First-principles data

Crystal, System, Method, Result
gas-phase reaction InMe3 + NH3 → InMe2(NH2) + CH4, -, PBE0-D3(BJ), magnitude of the transition state's imaginary frequency 1509 cm-1; N-H distance in the transition state (breaking bond) 1.328 Å; In-C distance in the transition state (breaking bond) 2.485 Å; C-H distance in the transition state (forming bond) 1.419 Å; In-N distance in the transition state (forming bond) 2.206 Å
the gas-phase reaction InI3 + HF → InFI2 + HI, -, ωB97M-V, magnitude of the transition state's imaginary frequency 302 cm-1; F-H distance in the transition state (breaking bond) 1.578 Å; In-I distance in the transition state (breaking bond) 3.019 Å; I-H distance in the transition state (forming bond) 1.687 Å; In-F distance in the transition state (forming bond) 2.024 Å
gas-phase reaction Zr(nBu)Cl3 → ZrHCl3 + C4H8, C4H8: 1-butene, PBE0-D3(BJ), magnitude of the transition state's imaginary frequency 130 cm-1; C-H distance in the transition state (breaking bond) 1.935 Å; Zr-C distance in the transition state (breaking bond) 2.520 Å; Zr-H distance in the transition state (forming bond) 1.840 Å
the gas-phase reaction ZnH(SMe) → Zn + MeSH, -, PBE0-D3(BJ), magnitude of the transition state's imaginary frequency 894 cm-1; Zn-H distance in the transition state (breaking bond) 1.618 Å; Zn-S distance in the transition state (breaking bond) 2.391 Å; S-H distance in the transition state (forming bond) 2.102 Å
gas-phase reaction Si(NHtBu)(NMe2)3 → Si(NH2)(NMe2)3 + Me2C=CH2, -, PBE0-D3(BJ), magnitude of the transition state's imaginary frequency 950 cm-1; C-H distance in the transition state (breaking bond) 1.720 Å; N-C distance in the transition state (breaking bond) 1.639 Å; N-H distance in the transition state (forming bond) 1.123 Å
gas-phase reaction SbI3 + H2O → SbI2(OH) + HI, -, PBE0-D3(BJ), magnitude of the transition state's imaginary frequency 431 cm-1; O-H distance in the transition state (breaking bond) 1.409 Å; Sb-I distance in the transition state (breaking bond) 3.521 Å; I-H distance in the transition state (forming bond) 1.760 Å; Sb-O distance in the transition state (forming bond) 2.026 Å
the gas-phase reaction SbEt3 + H2O → SbEt2(OH) + C2H6, -, PBE0-D3(BJ), magnitude of the transition state's imaginary frequency 1453 cm-1; O-H distance in the transition state (breaking bond) 1.267 Å; Sb-C distance in the transition state (breaking bond) 2.604 Å; C-H distance in the transition state (forming bond) 1.353 Å; Sb-O distance in the transition state (forming bond) 2.306 Å
gas-phase reaction Al(CH2CHCH2)I2 → Al(CH2CHCH)I + HI, -, PBE0-D3(BJ), magnitude of the transition state's imaginary frequency 169 cm-1; C-H distance in the transition state (breaking bond) 2.018 Å; Al-I distance in the transition state (breaking bond) 3.06 Å; I-H distance in the transition state (forming bond) 1.673 Å